r2SCAN run on NbWS4, two-dimensional (2D) nanosheet finished: density of states within about 0.2 eV of the Fermi level = 0.410 states/eV per atom
PW91 run on V2Ir3Cu3 (P-4m2), at 10 GPa finished: density of states within about 0.2 eV of the Fermi level = 0.974 states/eV per atom
LDA (VWN) run on Heusler ZrCo2Sn (Fm-3m) (remark: doubtful: the smearing may have much effect on the result) finished: density of states within about 0.2 eV of the Fermi level = 0.773 states/eV per atom, mean Fermi velocity = 2.198 10⁵ m/s, spin polarisation near the Fermi level = -21.13 %, largest spin moment on one atom = 0.870 μB
PBEsol run on LiCuAsCl (Pmmn), on the lattice of LiAgAsCl finished: density of states within about 0.2 eV of the Fermi level = 0.256 states/eV per atom
LDA run on GaSbTe3 (Cm), at 1 GPa finished: density of states within about 0.2 eV of the Fermi level = 0.348 states/eV per atom
PBE run on Ag3Sb (P-6m2), -2% biaxial strain in the (0001) plane (remark: doubtful) finished: density of states within about 0.2 eV of the Fermi level = 0.317 states/eV per atom, mean Fermi velocity = 10.31 10⁵ m/s
LDA run on SrRh2 (Fd-3m) finished: density of states within about 0.2 eV of the Fermi level = 1.141 states/eV per atom
r2SCAN+D3(BJ) run on simple cubic elemental bismuth finished: density of states within about 0.2 eV of the Fermi level = 0.523 states/eV per atom, mean Fermi velocity = 17.89 10⁵ m/s
PBE run on ErCoAuB2 (I-4m2), on the lattice of ErCoCuB2 finished: density of states within about 0.2 eV of the Fermi level = 3.068 states/eV per atom, spin polarisation near the Fermi level = -82.63 %, largest spin moment on one atom = 2.593 μB
PBE run on HfNbN2 (C2/m), +1.2% uniaxial strain along [100] finished: density of states within about 0.2 eV of the Fermi level = 0.345 states/eV per atom, energy relative to the unstrained cell = 1.910 meV/atom, uniaxial stress, positive in tension = 4.473 GPa
LDA run on fluorite-type CoSi2 (Fm-3m) finished: density of states within about 0.2 eV of the Fermi level = 0.333 states/eV per atom, mean Fermi velocity = 7.655 10⁵ m/s
LDA run on Ni3Cu3Sn2 (R3m), at 1.5 GPa finished: density of states within about 0.2 eV of the Fermi level = 0.446 states/eV per atom
PBEsol run on PbSnPF (Amm2), at 1 GPa finished: density of states within about 0.2 eV of the Fermi level = 0.257 states/eV per atom, mean Fermi velocity = 5.553 10⁵ m/s
LDA run on AuCuSn2 (Pnnm) finished: density of states within about 0.2 eV of the Fermi level = 0.314 states/eV per atom
SCAN run on TiMnPb2Si2 (C2/m) finished: density of states within about 0.2 eV of the Fermi level = 0.524 states/eV per atom, spin polarisation near the Fermi level = -20.19 %, largest spin moment on one atom = 4.019 μB
r2SCAN run on Pb2Ti2P3Cl3 (P-6m2) finished: density of states within about 0.2 eV of the Fermi level = 0.326 states/eV per atom
AM05 run on Ni3Ag3Sn2 (Amm2) finished: density of states within about 0.2 eV of the Fermi level = 0.575 states/eV per atom
r2SCAN run on LaFe2P2 (I4/mmm) finished: density of states within about 0.2 eV of the Fermi level = 0.691 states/eV per atom
PBEsol run on LaCeH6 (R-3m), -1.2% biaxial strain in the (11-20) plane (remark: doubtful) finished: density of states within about 0.2 eV of the Fermi level = 0.893 states/eV per atom
PBE run on Ni2LiAg3H4 (C2), on the lattice of Pt2LiAg3H4 finished: density of states within about 0.2 eV of the Fermi level = 0.221 states/eV per atom
r2SCAN run on Zn3Se2Te (P-3m1) finished: density of states within about 0.2 eV of the Fermi level = 0.196 states/eV per atom
PBEsol run on ZrTi2CrC4 (C2/m), +1% biaxial strain in the (001) plane finished: density of states within about 0.2 eV of the Fermi level = 0.429 states/eV per atom, spin polarisation near the Fermi level = 43.07 %, largest spin moment on one atom = 1.361 μB, energy relative to the unstrained cell = 3.119 meV/atom, mean in-plane stress, positive in tension = 5.063 GPa
LDA run on CrB-type ThIr finished: density of states within about 0.2 eV of the Fermi level = 0.589 states/eV per atom, mean Fermi velocity = 6.192 10⁵ m/s
r2SCAN run on tantalum digermanide (P6222), -3% biaxial strain in the (10-10) plane finished: density of states within about 0.2 eV of the Fermi level = 0.323 states/eV per atom, energy relative to the unstrained cell = 40.02 meV/atom, mean in-plane stress, positive in tension = -13.79 GPa